Simulation summary

glassy AlOF, reaction AlH3* → Al vacancy + AlH3(g) at a top Al atom (originally bonded to 4 F and 2 O), restructured surface, 1.39 nm² supercell by RPBE//r2SCAN+rVV10 (remark: not checked against measurements; a state may be metastable; one site of one small amorphous model) -> etch product desorption energy 1.47 eV
clean bixbyite Y2O3(111), reaction YCl3(py)* + 3 H* (on O) → Y vacancy holding 3 H + YCl3(py)(g) (py = pyridine) at a top Y atom (originally bonded to 5 O), lateral cell area of 1.94 nm² by r2SCAN+rVV10 (remark: not checked against measurements; a state may be metastable) -> etch product desorption energy 5.59 eV